Simulation summary

According to r2SCAN molecular dynamics, the recoil ejection of CuCl from the surface of copper (110) (clean starting surface, added chlorine coverage 1.4 nm⁻²) (kick along the outward normal to the group CuCl as a whole with ligands that it shared with its neighbours, which has 7 Cu-Cu and 1 Cl-Cu bonds to the surface and whose Cu lies 1.83 Å below the highest atom, 0.72 nm² cell at 0 K, one trajectory after a recoil of 4.452 eV) has a vertical displacement of CuCl at 273.79 fs of 3.51 Å.